Calculated properties

[r2SCAN+rVV10//rev-vdW-DF2] SiH4_ads on ruthenium (10-11) (remark: the same calculation in rev-vdW-DF2 missed its lab check; some starts fell apart, so it may be short-lived): adsorption energy, with more negative values meaning stronger binding = -2.57 eV